Computed values

compound & system & theory & remark & calculated Ē(Sb s, gap) − EV [eV] & calculated bottom of the Sb s level in the gap, above the valence band edge [eV] & calculated maximum energy of the Sb s-like band in the gap above the valence band edge [eV] & occupancy of the Sb s gap level [%] & percentage of the Sb s defect level within the gap projected onto Sb [%] \\
\hline
MgZnO2 (Pmc21) with Sb on 3.12% of the Zn sites (6.6×10²⁰ cm⁻³) & ordered alloy, periodic array of neutral dopants, at the undoped r2SCAN lattice, site symmetry m, no spin-orbit coupling & LAK on r2SCAN geometries & not checked against measurements; another form is close in energy, and other methods may prefer it & 1.27 & 1.18 & 1.30 & 100 & 30 \\